{"formula": "3C-SiC", "sg": "F-43m", "xc": "non-SCC DFTB (tight binding)", "total-energy difference E − E_R3m [meV/atom]": -7.18}